According to transition-state theory on optB88-vdW//r2SCAN+rVV10, the reaction Hf(NMe2)4 → C8H23HfN4* + H* (by C-H scission; Hf(NMe2)4 = tetrakis(dimethylamido)hafnium) at a full inhibitor layer of bis(dimethylamino)dimethylsilane (bound by SiMe2(NMe2)2 → SiC6H17N2* + ½ H2; 1.9 per nm²), less one molecule per cell, on clean ruthenium (0001) surface (in-plane cell area 1.57 nm², pressure of the gas 10 Pa) (remark: not checked against measurements; an unconfirmed saddle; with estimated vibrations) has an Ea(from adsorbed state, 250 °C) in the Arrhenius rate law of 0.74 eV, a log10 of the first-order rate constant for reaction of the adsorbed species, in s⁻¹, at 250 °C of 1.5, a log10(k_rev/s⁻¹) at 250 °C of 2.7 and a log10 γ (γ = reaction probability per collision) at 250 °C of -5.7.
According to transition-state theory on r2SCAN+rVV10, the reaction C5HF6O2* + H2 → Hhfac + H* at a full inhibitor layer of hexafluoroacetylacetone (enol) (bound by Hhfac + OH* → C5HO2F6* + H2O; 0.7 per nm²) on methylated amorphous SiO₂ with 2.8 Si-CH₃/nm² and 1.4 OH/nm² (model of SiOCH) (in-plane cell area 1.45 nm², pressure of the gas 10 Pa) (remark: this method missed its lab check on layers' densities and losses; one patch of a glass that a learned potential made; the slab may have a lower form) has an Ea(from adsorbed state, 250 °C) in the Arrhenius rate law of 1.71 eV, a lg(A/s⁻¹) for the forward reaction of the adsorbed reactant, T = 250 °C of 8.8, a log10 of the first-order rate constant for reaction of the adsorbed species, in s⁻¹, at 250 °C of -7.7, a log10(k_rev/s⁻¹) at 250 °C of 0.2, an Arrhenius activation energy for desorption of the gaseous product at 250 °C of 0.50 eV and a log10 of the prefactor of desorption of the gaseous product in s⁻¹ at 250 °C of 17.8.